{"compound": "β-Si3N4", "space_group": "P6_3/m", "system": "Na_{Si}, defect charge of -3", "method": "r²SCAN", "minimum principal value of the onsite force-constant tensor Φ_ii of the sodium atom [eV/Å²]": 9.6, "intermediate principal on-site spring constant k_mid of sodium [eV/Å²]": 12.4, "maximum principal value of the onsite force-constant tensor Φ_ii of the sodium atom [eV/Å²]": 15.8}
{"compound": "α-GaN", "system": "Na_{Ga}, defect charge of -2", "method": "GGA-PBEsol", "minimum principal value of the onsite force-constant tensor Φ_ii of the sodium atom [eV/Å²]": 7.7, "intermediate principal on-site spring constant k_mid of sodium [eV/Å²]": 8.6, "maximum principal value of the onsite force-constant tensor Φ_ii of the sodium atom [eV/Å²]": 8.6}
{"compound": "ZnInGaO4", "space_group": "R3m", "system": "Na on Ga's site, ordered model, charge -2", "method": "r²SCAN", "minimum principal value of the onsite force-constant tensor Φ_ii of the sodium atom [eV/Å²]": 7.5, "intermediate principal on-site spring constant k_mid of sodium [eV/Å²]": 8.4, "maximum principal value of the onsite force-constant tensor Φ_ii of the sodium atom [eV/Å²]": 8.4}
{"compound": "cubic BP", "system": "Na_{i}, defect charge of +1", "method": "HSE", "direction-independent on-site spring constant k of sodium [eV/Å²]": 20.9}
{"compound": "α-Al2O3", "space_group": "R-3c", "system": "interstitial Na, charge +1", "method": "HSE", "minimum principal value of the onsite force-constant tensor Φ_ii of the sodium atom [eV/Å²]": 16.5, "intermediate principal on-site spring constant k_mid of sodium [eV/Å²]": 16.5, "maximum principal value of the onsite force-constant tensor Φ_ii of the sodium atom [eV/Å²]": 29.5}
{"compound": "zinc-blende AlP", "system": "Na_{Al}, defect charge of -2", "method": "GGA-PBEsol", "remark": "its small supercell probably lowers the symmetry", "minimum principal value of the onsite force-constant tensor Φ_ii of the sodium atom [eV/Å²]": 4.9, "intermediate principal on-site spring constant k_mid of sodium [eV/Å²]": 4.9, "maximum principal value of the onsite force-constant tensor Φ_ii of the sodium atom [eV/Å²]": 5.1}
{"compound": "4H-SiC", "space_group": "P63mc", "system": "Na on Si's site, 4H polytype, quasi-cubic (k) Si site, charge -3", "method": "GGA-PBEsol", "remark": "from a small supercell, whose images affect the defect strongly", "minimum principal value of the onsite force-constant tensor Φ_ii of the sodium atom [eV/Å²]": 8.8, "intermediate principal on-site spring constant k_mid of sodium [eV/Å²]": 9.9, "maximum principal value of the onsite force-constant tensor Φ_ii of the sodium atom [eV/Å²]": 9.9}
{"compound": "alpha-Ga2O3", "system": "Na_{Ga}, defect charge of -2", "method": "HSE", "minimum principal value of the onsite force-constant tensor Φ_ii of the sodium atom [eV/Å²]": 7.0, "intermediate principal on-site spring constant k_mid of sodium [eV/Å²]": 10.9, "maximum principal value of the onsite force-constant tensor Φ_ii of the sodium atom [eV/Å²]": 10.9}
{"compound": "B1 MgO", "system": "Na_{Mg}, defect charge of -1", "method": "r²SCAN", "direction-independent on-site spring constant k of sodium [eV/Å²]": 10.6}
{"compound": "C", "space_group": "Fd-3m", "system": "Na_{C}, neutral defect with 3 unpaired electrons", "method": "HSE", "remark": "from a small supercell, whose images affect the defect strongly; rough, as an atom is too loosely held to be harmonic", "minimum principal value of the onsite force-constant tensor Φ_ii of the sodium atom [eV/Å²]": 17.7, "intermediate principal on-site spring constant k_mid of sodium [eV/Å²]": 18.6, "maximum principal value of the onsite force-constant tensor Φ_ii of the sodium atom [eV/Å²]": 18.6}
{"compound": "zinc-blende GaAs", "space_group": "F-43m", "system": "Na_{i}, defect charge of +1", "method": "r²SCAN", "direction-independent on-site spring constant k of sodium [eV/Å²]": 5.9}